{"formula": "Pd6CuGa", "sg": "P4/mmm, no. 123", "xc": "r2SCAN", "mean atomic volume [Å3/atom]": 14.4}
{"formula": "Li4LaBi2", "sg": "P4_2/mnm, no. 136", "xc": "r2SCAN", "mean atomic volume [Å3/atom]": 23.7}